Calculated properties

Calculations on Y on La's site next to a vacancy of O in hexagonal La2O3 in P-3m1 (charge -1, spin 1/2, on the O site with 6 La at a mean 2.73 Å, about C1 symmetry, nucleus: O with 1 Y at 2.29 Å and 3 La at 2.31 to 2.35 Å, 4.56 Å from the atom with the most spin) with hybrid DFT (HSE06) (remark: this charge is never the stable one; the defect's images may have set the spin's place) yield a Fermi contact hyperfine coupling a_iso of ¹⁷O of -2.43 MHz, an anisotropic ¹⁷O hyperfine coupling constant b (A∥ = a + 2b) of -3.54 MHz, an e²qQ/h for ¹⁷O of 0.90 MHz, a quadrupolar asymmetry parameter η_Q of 0.89, an integrated spin magnetization in the atom's Voronoi volume of 0.064 electrons and a l = 1 component of the spin population in the atom's PAW sphere of 0.014 electrons.

Calculations on the reaction RuCl2(CO)3* + AlH3* → RuCl(CO)3* + AlH3Cl* on Al/Ru-terminated RuAl(110) with rev-vdW-DF2 (remark: this method missed its lab check; a much lower path may exist; the path's real top is probably higher; only an estimate, as no saddle converged) yield a ΔE‡ from the separately adsorbed reactants of 2.28 eV.